First-principles data

Task: estimate the DD-PBE0 on HSE06 geometries result for the Sn_Si–Cu_i complex in diamond cubic Si (charge 0, spin 1/2, about C2v symmetry, nucleus: Si with 4 Si at 2.35 to 2.36 Å, 4.8 Å from the atom with the most spin, mean of 2 alike) (remark: probably depends on the cell's size).
Answer: net spin within the atom's Voronoi cell 0.030 electrons

Q: What does PBEsol ΔSCF on r2SCAN+rVV10 geometries give for a Co atom (in C5H5Co; bonded to 5 C, and to 3 O of the surface) of the adsorbed product of the step O-H* + CoCp2 → O-Co(C5H5)* + CpH on hydroxylated α-Al2O3(0001) termination with 15.3 μ-OH/nm² (θ = 0.73 nm⁻²) (remark: its lab check passed, but had no case like this; the program warned about the relaxation's electronic state; its calibration, in a metal, may not carry over; the product may have lower forms; less sure, as electrons probably drifted into a level that the hole pulls down; about the mean of a spin-split line; functionals disagree widely; less sure for a transition metal in a compound)?
A: The Co 2p3/2 binding energy (referenced to the vacuum level of the adsorbate-free surface, calibrated to one measured line) is 783.56 eV.

Task: estimate the LAK on r2SCAN geometries result for a Ga atom (with a share of the trapped electrons; neighbours O at 1.88, 1.90 and 1.91 Å; nearest metal In at 2.68 Å; 1.76 Å from the defect) at an O vacancy (charge 0; the missing O was bonded to 1 In, 2 Ga and 1 Zn; nearest metals Ga at 1.8 Å, In at 1.8 Å, Zn at 2.5 Å, Ga at 2.5 Å and Ga at 3.5 Å) in amorphous In-Ga-Zn-O (In:Ga:Zn = 3:2:1) (remark: such values missed their lab check; a learned potential made the glass).
Answer: quadrupole interaction constant C_Q of the ⁷¹Ga nucleus -15.7 MHz and EFG tensor asymmetry 0.39

Q: What does PBEsol give for Fe-substituted AlN in the layered hexagonal phase, kept flat, with Fe at 8.33% cation-site occupancy (zero stress, one Al44Fe4N48 special quasirandom structure (SQS)) (remark: not checked against measurements)?
A: The unit-cell edge length a is 3.313 angstrom and the c lattice parameter is 4.135 angstrom.

Task: estimate the r2SCAN ΔSCF result for a Zn atom (with a share of the trapped electrons; neighbours O at 2.03, 2.03 and 2.04 Å; nearest metal Zn at 2.67 Å; 1.66 Å from the defect) at an O vacancy with one H 3.4 Å away (charge -1; as H on metal; the missing O was bonded to 1 Ga and 2 Zn; the metals nearest to the vacant site are Zn at 1.6 Å, Zn at 1.7 Å, Zn at 2.1 Å, Zn at 2.2 Å and Zn at 3.3 Å) in amorphous In-Ga-Zn oxide (In:Ga:Zn = 1:1:4) (remark: not checked against measurements; a learned potential made the glass; it may ionize in a larger cell; metals trap two of the electrons, and in HSE06 such forms are almost never as stable as charge +1; includes a lasting rearrangement of the glass; without the cell's charged background, about 0.2 eV higher per unit of positive charge).
Answer: ΔBE(Zn 2p) relative to the Zn mean in the defect-free film -0.01 eV

Q: What does harmonic transition-state theory on r2SCAN+rVV10//rev-vdW-DF2 give for Ta(NH2)I5* → TaI5* + NH2* on TaN(10-11) (ε phase, N-term.) (remark: the same calculation in rev-vdW-DF2 missed its lab check on barriers; the path may rise further; only an estimate, as no saddle converged; a reactant or product has no intact minimum)?
A: The decadic logarithm of the forward rate coefficient in s⁻¹ at 200 °C is 9.7, the decadic logarithm of the forward rate coefficient in s⁻¹ at 300 °C is 10.2 and the decadic logarithm of the forward rate coefficient in s⁻¹ at 400 °C is 10.5.

Task: estimate the PW6B95-D3(BJ)//ωB97X-D3(BJ) result for the gas-phase protolysis MoHCp(CO)3 + HI → MoCpI(CO)3 + H2 (remark: the same calculation in ωB97M-V missed its lab check on transition metals' reaction enthalpies).
Answer: ΔHr(T = 298 K) -69.9 kJ mol⁻¹

Task: estimate the r2SCAN+rVV10 result for a C atom (in C5H13O2Si; bonded to 2 H and 2 C) of reacted Si(nPr)(OMe)3 (split into C5H13O2Si (on W) and CH3O (on W)) on adsorbate-free W (110) facet (θ = 0.67 nm⁻²) (remark: other products may be lower).
Answer: interatomic distance between bonded C and H atoms 1.10 angstrom, d_min(C–C) 1.52 angstrom, upper end of the C–C bond-length range 1.53 angstrom and height above the topmost non-hydrogen atom of the adsorbate-free surface 4.1 angstrom

Task: estimate the transition-state theory on r2SCAN+rVV10 result for the reaction PH3(g) + Cl* → PH2* + HCl(g) (exchange with a surface group; the molecule's H atom bonds to the surface group's Cl atom, and the rest of the molecule stays on the surface) at a surface Ga atom on otherwise clean GaAs(001) c(4×4)α (with H on a neighbouring As, dimer in the middle of its block, 1.28 nm² surface cell) (remark: not checked against measurements; the barrier may be largely the molecule's release from another site).
Answer: log10 of the reaction rate per free site in s⁻¹ from the gas at 1 Torr and 400 °C -2.9, log10 of the reaction rate per free site in s⁻¹ from the gas at 1 Torr and 550 °C -1.7, log10 of the reaction rate per free site in s⁻¹ from the gas at 1 Torr and 700 °C -0.8, log10(k/s⁻¹) from the adsorbed state at 400 °C 1.3, log10(k/s⁻¹) from the adsorbed state at 550 °C 3.5 and log10(k/s⁻¹) from the adsorbed state at 700 °C 5.0

Task: estimate the ωB97M-V/SMD//B3LYP-D4 with no outer waters result for [Y(H2PO4)2(H2O)6]⁺(aq) (square antiprismatic, singlet, ligand bound by 2 phosphoryl O, protonated at phosphoryl O ×4; ligand, in any protonation state: phosphate).
Answer: highest occupied orbital eigenvalue εH -10.744 eV, LUMO level (possibly a diffuse orbital) 0.412 eV, ΔG_solv (implicit solvent) -488.7 kJ mol⁻¹ and total dipole moment (COM origin) 24.18 D

Task: estimate the r2SCAN with HSE06 band edges result for Fe_i in wurtzite BeO (P6_3mc, no. 186) (remark: a lower state may be missing; less sure for a partly filled d or f shell; an unsure finite-size correction; the host's gap may be too narrow; the guest may have taken a host atom's site).
Answer: ε(+3/+2) − Ev 1.92 eV and Ec − ε(+3/+2) 7.65 eV

Task: estimate the r2SCAN+rVV10 result for the reaction N-H* + N-Zr(C5H5)(NMe2)2* → (N)2Zr(C5H5)(NMe2)* + HNMe2 (later ligand exchange; following N-H* + ZrCp(NMe2)3 → N-Zr(C5H5)(NMe2)2* + HNMe2; the grafted Zr is bonded to one NH of the surface) on β-Si3N4(0001) surface with 6.0 NH2/nm² and 6.0 NH/nm² (calculated in a cell of 1.50 square nanometers) (remark: this method missed its lab check on barriers; may be largely strain).
Answer: activation energy 0.77 eV and backward activation energy from the adsorbed product complex 0.82 eV

Q: What does RPBE//rev-vdW-DF2 give for C6H6 on Mo(321) with 16.2 preadsorbed O atoms per nm² (1.11 nm² of surface per periodic cell) (remark: the same calculation in rev-vdW-DF2 missed its lab check on clean surfaces)?
A: The adsorbate binding energy (negative = attractive) is 0.21 eV.

Task: estimate the RPBE//rev-vdW-DF2 result for the reaction Ti(N(CH3)2)4(g) + 3/2 SiH3Cl(g) → TiSi(s) + 1/2 SiHCl3(g) + 4 CH3NCH2(g) + 4 H2(g) (remark: this method missed its lab check, putting depositions too far uphill).
Answer: E_elec(products) − E_elec(reactants) 4.01 eV, ΔrG at 200 °C, pi = 1 bar for every gas -0.49 eV, ΔrG at 300 °C, pi = 1 bar for every gas -1.27 eV and ΔrG at 400 °C, pi = 1 bar for every gas -2.06 eV

Q: What does rev-vdW-DF2 give for cyclo[C(CHC)CHCHCHCH] adsorbed on Al/Ru-terminated RuAl(110)?
A: The net adsorbate charge (Bader partitioning of the electron density) is -1.24 e, the ΔWF on adsorption, 1.01 nm² per adsorbate is -0.59 eV and the highest harmonic wavenumber of the adsorbate is 3105 cm^-1.

Task: estimate the r2SCAN + Landauer transport result for Mg substituting for Sc at the Σ5 (310)[001] symmetric tilt grain boundary in L12 Al3Sc (with 0.95 solute atoms per square nanometre) (remark: this method missed its lab check on pure metals' clean boundaries; may not be converged).
Answer: solute-induced increase in specific grain boundary resistance -0.040 fΩ m², RA product 1.75 fΩ m², 1 − T̄ (T̄ = mean electron transmission probability) 50.4 % and G/A (Landauer) 0.2874 ×10¹⁵ S/m²

Task: estimate the RPBE on r2SCAN geometries result for a recoiling Te atom in Sb2Te3 (tetradymite structure, bonded to 3 Sb, 140-atom cell at 0 K, at r2SCAN+rVV10's lattice, kicked about 3° off the line of one of its bonds, towards that neighbour, 3° from pointing at a bonded neighbour, 53° from the c axis, on a line that passes 0.2 Å from the Sb atom 3.0 Å ahead, one trajectory after a recoil of 35.7 eV) (remark: not checked against measurements; may depend on the cell's size, as an interstitial ended nearer an image of its vacancy; a replacement chain ran right across the periodic cell, so a large crystal's damage may differ).
Answer: stored energy E_stored of the displacement damage after structural relaxation 4.26 eV

Q: What does PBEsol + Kubo-Greenwood give for random substitution of aluminum by titanium in Al3Ti (I4/mmm, no. 139) (D022 structure, 12.0 per 100 lattice sites (16% of the Al sites), ferromagnetic starting moments, static lattice, direction-averaged) (remark: from only two cells; relaxed without spin)?
A: The residual electrical resistivity of the up-spin subband alone (initial moments taken as spin up) is 350 μΩ cm and the ρ0↓ (↓ = spin antiparallel to the starting moments) is 350 μΩ cm.

Task: estimate the binary-encounter-Bethe (BEB) theory on G0W0 levels//ωB97X-D3(BJ) result for gaseous Si(NMe2)2(OiPr) (name: bis(dimethylamido)(isopropoxo)silicon) (remark: not checked against measurements).
Answer: electron-impact ionization rate constant (Maxwellian EEDF, Te = 2 eV) 1.2e-15 m³/s, electron-impact ionization rate constant (Maxwellian EEDF, Te = 3 eV) 7.5e-15 m³/s, electron-impact ionization rate constant (Maxwellian EEDF, Te = 5 eV) 4.4e-14 m³/s and electron-impact ionization rate constant (Maxwellian EEDF, Te = 10 eV) 2.2e-13 m³/s

Task: estimate the PBEsol on rescaled r2SCAN geometries result for Cl_i migration in NbC (Fm-3m, no. 225) (at the energy minimum Cl displaces one C atom and sits on its lattice site) (remark: not checked against measurements; the small cell strains the interstitial, raising its energy; the small cell strains the saddle, raising its energy; a lower path may have been missed; reaching this path from the most stable site may cost more).
Answer: 3D migration energy barrier Em without zero-point correction 4.06 eV and 3D diffusion barrier with r2SCAN zero-point correction 4.06 eV

Q: What does rev-vdW-DF2 give for hydrogen transfer from adsorbed SiH2OCH3 to the Si-terminated HfSi(210) surface (b < c < a setting) to form adsorbed SiHOCH3 (remark: not checked against measurements)?
A: The reaction energy for separately adsorbed reactants and products is 0.10 eV.

Q: What does r2SCAN on HSE06 geometries give for the Mg_Ga–H_i complex in 3C-GaP (charge -1, spin 1/2, about Cs symmetry, nucleus: Ga with 4 P at 2.32 to 2.37 Å, 7.76 Å from the atom with the most spin) (remark: this charge is never the stable one)?
A: The net spin within the atom's Voronoi cell is 0.019 electrons.

Q: What does HISS give for W_Ge in diamond-cubic Ge (Fd-3m, no. 227) (total magnetic moment 2 μB for q = 0 and 1 μB for q = -1) (remark: the spin is unsure)?
A: The ΔQ (0/-1) is 1.05 amu^½ Å and the maximum ionic displacement between the 0 and -1 charge states is 0.04 angstrom.

Q: What does HSE06 give for the Si_Hf–Sn_Hf complex in monoclinic HfO2 (charge -1, spin 1/2, about C1 symmetry, nucleus: Si with 4 O at 1.65 to 1.72 Å, part of the defect, 3.92 Å from the atom with the most spin) (remark: this charge is never the stable one; the isotropic part lacks core polarization)?
A: The ²⁹Si principal hyperfine coupling constant (smallest in magnitude) is -20.4 MHz, the intermediate-magnitude principal value of the ²⁹Si hyperfine tensor is -20.9 MHz and the largest-magnitude principal value of the ²⁹Si hyperfine tensor is -23.5 MHz.